Calculated properties

| formula | theory | work of separation per unit area [J/m²] | shortest interatomic distance across the interface [angstrom] | contact potential difference V$_{CPD}$ [eV] |
|---|---|---|---|---|
| film of cubic NbIr$_3$(111) on trigonal TiTe$_2$(0001), fit 2 | r2SCAN+rVV10 | 1.76 | 2.61 | 0.229 |
| Fm-3m Pt(111) on P63/mmc Tl(0001), fit 4 | r2SCAN+rVV10 | 2.63 | 2.67 | 2.20 |